First-principles data

Calculations on the CoFe(010) surface (Amm2) (6.0 Å thick layer) with PBE yield a work function Φ of 4.82 eV. With BLYP, we obtain for the ReSTe(001) surface (F-43m) (10.2 Å thick layer) a work function Φ of 4.32 eV. With PBEsol, we obtain for the (001) surface of ullmannite-type PdSbS (P213) (6.3 Å film) a work function Φ of 4.82 eV. Calculations on the (11-20) surface of CoCu (P-6m2) (3.7 Å film) with PBE yield a work function Φ of 3.72 eV. Calculations on a 2D sheet of Hf2Se3Te (Cm) (1-layer-thick film) with vdW-DF-C09 (remark: doubtful) yield a work function Φ of 5.01 eV. Calculations on the K3PtO2(100) surface (P42/mnm) (12.5 Å thick layer) with PBE yield a work function Φ of 2.63 eV. With rev-vdW-DF2, we obtain for a sheet of FeAlO2Cl2 (Pmm2) (2 layers) (remark: not the ground state; doubtful) a work function Φ of 6.56 eV. Calculations on the C54 titanium disilicide(100) surface (7.2 Å thick layer) with PBE yield a work function Φ of 3.89 eV. Measurements on TiSi2 (Fddd) find a work function of 3.95 eV. Calculations on the (10-10) surface of YAgPb (P-62m) (6.5 Å film) with LDA yield a work function Φ of 3.14 eV. Calculations on the TaNbN2(010) surface (Pmc21) (17.2 Å thick layer) with rev-vdW-DF2 yield a work function Φ of 4.24 eV. Calculations on the L12 Pd3Sn(111) surface (Pm-3m) (9.2 Å thick layer) with LDA yield a work function Φ of 5.11 eV. With LDA, we obtain for a 2D sheet of HfSnSe4 (C2/m) (N = 2 layers) a work function Φ of 6.06 eV.